Calculated properties

[PBE0-D3(BJ)//ωB97X-D3(BJ)] gas-phase dissociation Mo(vinyl)F5 → Mo(vinyl)F4 + F (remark: not checked against measurements): energy required to break the bond at T = 0 K = 3.02 eV
[HSE06 on r²SCAN geometries] amorphous In-Ga-Zn oxide (In:Ga:Zn = 3:1:1), O atom (bonded to 3 In; 3.34 Å from the defect) at an O vacancy holding two H (charge 0; as two H on metals; the missing O was bonded to 2 In and 2 Zn; nearest metals Zn at 1.9 Å, In at 2.2 Å, Zn at 2.5 Å, In at 2.5 Å and Zn at 3.0 Å) (remark: such values missed their lab check; a learned potential made the glass): C_Q (e²qQ/h) of ¹⁷O = 6.39 MHz
[PBE0-D3(BJ)/SMD//B3LYP-D4] aqueous oxidation of the Si-P bond of SiH2(OH)-PH2 (a cluster model of phosphorus-doped silicon) by peracetic acid, extra explicit H2O: 3, etchant: 1 mol/L, reaction type: multistep oxidation (remark: this method missed its lab check; B3LYP-D4 and ωB97M-V disagree, so the saddle may be misplaced): ΔG‡ at 25 °C (maximum rise in G from the reactants or any prior minimum) = 74.1 kJ/mol, log10 of the Eyring rate constant per bond (s⁻¹) at 25 °C and 1 M etchant = -0.2
[scalar-relativistic r²SCAN] manganese–xenon neutral-atom pair in isolation, positive sign corresponds to δ+ on Xe, lowest electronic state obtained: dipole moment with the atoms 1.3 Å apart = -0.83 D, dipole moment with the atoms 1.4 Å apart = -1.04 D, dipole moment with the atoms 1.5 Å apart = -1.01 D, dipole moment with the atoms 1.6 Å apart = -0.85 D, dipole moment with the atoms 1.8 Å apart = 3.86 D, dipole moment with the atoms 2 Å apart = 3.89 D
[DFT-r2SCAN] amorphous Ga-Zn oxide (Ga:Zn = 1:5), Zn atom (bonded to 3 O; 3.61 Å from the defect) at interstitial H (charge -1; as H on metal; nearest metals Zn at 1.6 Å, Zn at 1.7 Å, Zn at 3.2 Å, Zn at 3.2 Å and Zn at 3.2 Å) (remark: not checked against measurements; a learned potential made the glass; usually not the lowest form at this charge; without the cell's charged background, about 0.2 eV higher per unit of positive charge; with the core hole its sign may differ): initial-state zinc 1s core-electron binding energy minus its mean value in the film without defects = 0.57 eV, Zn 1s BE shift (initial state only, same atom, defective minus pristine) = 0.02 eV
[RPBE//rev-vdW-DF2] the reaction IrCl(CO)3* + O* → IrCl(CO)2* + CO2* on Ir(111) (remark: this method puts whole depositions too far uphill): reaction energy at infinite separation of the adsorbed species = -0.42 eV
[scalar-relativistic r²SCAN] O–O pair (neutral atoms, isolated), lowest-energy state found, separate α and β spatial orbitals (remark: the basis may hold a barely bound electron too tightly): twice the total spin projection (2S_z) at 0.7 Å = 2
[transition-state theory on HSE06-D3(BJ)//r²SCAN+rVV10] amorphous Si3N4 with 4.3 NH2 and 4.3 NH per nm², reaction [C2F3O2]* + Hf(NMe2)4 → NMe2* + [C2F3O2]Hf(NMe2)3 (Hf(NMe2)4 = tetrakis(dimethylamido)hafnium) at a full inhibitor layer of CF3COOH (bound by CF3COOH + NH2* → C2O2F3* + NH3; 3.4 per nm²), 1.16 nm² cell, gas at 10 Pa (remark: not checked against measurements; an unconfirmed saddle; its edge-sharing tetrahedra may be unusually reactive; one patch of a glass that a learned potential made; the slab has a lower form; with estimated vibrations): log10 of the forward rate constant from the adsorbed state (s⁻¹) at 250 °C = -18.6
[one-shot HSE06 on r²SCAN+rVV10 orbitals and geometries] a free-standing (111) film of 3 cation layers cut from polar orthorhombic (Pca21) ZrO2, polar axis c, with 4 H2O taken up on each face and 1 × (H⁺ taken off on the positive face and H⁺ added on the negative face) per 46 Å² cell (remark: not checked against measurements; some molecules are loosely bound and turn easily; sensitive to the arrangement of H): ionisation potential shift relative to the clean slab (measured from the bulk valence band maximum, averaged over the two faces) = -1.48 eV
[r²SCAN on HSE06 geometries] β-Ga2O3 (C2/m), (N_{O} + V_{Ga}) complex, charge +3, spin 1/2, on the Ga site with 4 O at a mean 1.84 Å and the O site with 3 Ga at a mean 1.91 Å, about Cs symmetry, nucleus: O with 1 N at 1.33 Å and 1 Ga at 1.98 Å, 1.33 Å from the atom with the most spin, mean of 2 alike (remark: in a test radical the isotropic part was over 25% off the all-electron value): ¹⁷O hyperfine coupling (A_xx + A_yy + A_zz)/3 = -36.2 MHz, ¹⁷O anisotropic hfi parameter (A∥ − a)/2 = -30.2 MHz
[optB88-vdW//r²SCAN+rVV10] Ru(0001) + (2×2)-O_hcp at θ = 1/4, reaction MoOCl4 → MoCl4* + O*, simulation cell cross-section 1.01 nm² (remark: not checked against measurements): E(adsorbed products) − E(separated reactants) = -2.62 eV
[DFT-PBEsol] wurtzite ZnO with Mg on 16.7% of the cation sites, (0001) film at -1% biaxial strain, one quasi-random Zn40Mg8O48 cell (remark: not checked against measurements): longitudinal bulk acoustic wave velocity along the c axis, open circuit = 6.73 km/s
[DFT (LDA)] Be/Zr co-substituted wurtzite AlN with cation-site fractions of 8.33% Be and 8.33% Zr, σ = 0, single SQS configuration, Al40Be4Zr4N48: longitudinal bulk acoustic wave velocity along the c axis, open circuit = 9.67 km/s
[r²SCAN+rVV10] amorphous SiO2 with 4.1 OH per nm², reaction O-H* + HfI4 → O-HfI3* + HI at a full inhibitor layer of bis(dimethylamino)dimethylsilane (bound by SiMe2(NMe2)2 + H* → SiC4H12N* + C2H7N; 2.1 per nm²), less one molecule per cell,, 1.45 nm² cell (remark: not checked against measurements; an unconfirmed saddle; one patch of a glass that a learned potential made; the reference layer relaxed to a lower form; the slab has a lower form): saddle-point energy relative to the isolated reactants = -0.21 eV, activation barrier relative to the adsorbed state = 0.61 eV, inhibitor-induced shift in transition-state energy (inhibited minus uninhibited surface, each at its best site) = 0.60 eV
[transition-state theory on HSE06-D3(BJ)//r²SCAN+rVV10] OH-terminated amorphous Al2O3 (7.2 OH nm⁻²), reaction [CH3S]* + MoO2Cl2 → Cl* + [CH3S]MoO2Cl at a full inhibitor layer of methanethiol (bound by MeSH + OH* → CH3S* + H2O; 4.5 per nm²), less one molecule per cell,, cell footprint 1.11 nm², gas pressure set to 10 Pa (remark: not checked against measurements; one patch of a glass that a learned potential made; the slab has a lower form; with estimated vibrations): activation energy of the reaction from the adsorbed state, from the local Arrhenius slope at 400 °C = 1.23 eV, log10 of the forward rate constant from the adsorbed state (s⁻¹) at 400 °C = 4.5, log10 of the rate constant of the reverse reaction in s⁻¹ at 400 °C = 7.4, log10 of the rate coefficient for desorption of the gaseous product in s⁻¹ at 400 °C = 12.5, decadic logarithm of the reaction probability per incident molecule at 400 °C = -2.4
[HSE06 on r²SCAN geometries] a-InGaZnO4 (low density, 5.53 g/cc), O atom (bonded to 1 In, 1 Ga and 1 Zn; 3.81 Å from the defect) at interstitial H (charge +1; as a hydroxyl; nearest metals Ga at 2.4 Å, In at 2.7 Å, Ga at 2.8 Å, Zn at 2.9 Å and Ga at 2.9 Å) (remark: such values missed their lab check; a learned potential made the glass): C_Q (e²qQ/h) of ¹⁷O = -4.72 MHz
[DD-RSH-CAM] bixbyite Y2O3, point defect Zn_{i} (remark: the guest may have taken a host atom's site): nearest-neighbour Zn–O distance, charge state -2 = 2.30 Å
[DFT-r2SCAN] interstitial C at the asymmetric 33.6° grain boundary (-2 -13 5)/(-3 -3 2) (Σ33) in bcc Mo, site ranked 48 of 76 from the most stable by a learned potential, 0.72 solute atoms per nm² (remark: not checked against measurements): segregation energy relative to the most stable bulk Mo site (negative = bound) = -0.64 eV
[LC-ωPBE-D3(BJ)/SMD//B3LYP-D4] OH⁻ attack in water that cleaves the Si–O bond of SiF3-OGe(OH)3 (a molecular model of SiGe oxide), extra explicit waters: 3, etchant: 1 M, mechanism: associative (remark: this method missed its lab check): Gibbs free energy of the reactant complex relative to the separated reactants at 25 °C = -15.4 kJ/mol, Gibbs free energy of the first transition state (Si-O bond formation and H transfer) relative to the separated reactants at 25 °C = 1.6 kJ/mol, ΔG of the first intermediate (adduct) vs. separated reactants at 25 °C = -82.3 kJ/mol, ΔG‡(TS2) with respect to the separated reactants for Si–O bond formation at 25 °C = -45.2 kJ/mol, second-intermediate free energy referenced to the free reactants (adduct, 25 °C) = -47.5 kJ/mol, ΔG‡ of TS3 (step with 3 H transfers) with respect to the separated reactants at 25 °C = -25.7 kJ/mol
[one-shot HSE06 on r²SCAN+rVV10 orbitals and geometries] free-standing HfO2 slab (parent phase: monoclinic P21/c, orientation: (010), cation layers: 6), with 1 × (3 O → 2 N) substitution on each surface per 26 Å² cell (remark: not checked against measurements; the k-mesh can miss a band edge): electron affinity (EA) based on the bulk conduction band edge, averaged over the top and bottom surfaces = 3.25 eV
[harmonic transition-state theory on RPBE//rev-vdW-DF2] HCO* → CO* + H* on the Si-terminated tetragonal WSi2(112) surface: decadic logarithm of the forward rate coefficient in s⁻¹ at 200 °C = 6.6, decadic logarithm of the forward rate coefficient in s⁻¹ at 300 °C = 8.0, decadic logarithm of the forward rate coefficient in s⁻¹ at 400 °C = 9.1, log10 of the reverse rate constant in s⁻¹ at 300 °C, per site at unit coverages = 5.3
[LC-ωPBE-D3(BJ)/SMD//B3LYP-D4] the aqueous cleavage of the Si-Ge bond of SiH(GeH3)(OH)-GeH3 (a cluster model of SiGe) by HF, 3 further explicit waters, etchant at 1 mol/L, associative path (remark: this method missed its lab check; ωB97M-V's barriers for Ge and SiGe are far above those from measured etch rates): ΔG‡ at 25 °C (maximum rise in G from the reactants or any prior minimum) = 85.9 kJ/mol, log10 of the Eyring rate constant per bond (s⁻¹) at 25 °C and 1 M etchant = -2.3
[HSE06 (partly with r²SCAN force constants) + T-matrix and Boltzmann transport] zincblende GaAs, point defect Nb_{Ga}, defect conc. 1E20/cm³, zero charge, 2 unpaired e⁻ (remark: the same calculation in r2SCAN missed its lab check; leaves out scattering by the defect's spin or reorientation; from a small supercell, whose images affect the defect strongly): decrease in the lattice contribution to the thermal conductivity at 300 K = 29 %, increase in inverse thermal conductivity at 300 K = 9.1 m K/kW
[RPBE//rev-vdW-DF2] reaction ScBr* → Sc* + Br* on Al/Sc-terminated Al3Sc(111) precovered with 12.1 N per nm², cell cross-section 1.16 nm^2 (remark: the surface itself rearranges; the layer rearranges into a higher form than its reference, and a lower one may exist; the layer rearranges into a lower form than its reference; an adsorbed state may be short-lived; the layer has a lower arrangement that the search missed; the barrier may be too high, as the path starts above the reactants' lowest state; the saddle has no imaginary mode on a rigid slab; may include a further rebuilding of the surface): transition-state energy relative to the separately adsorbed products = 0.94 eV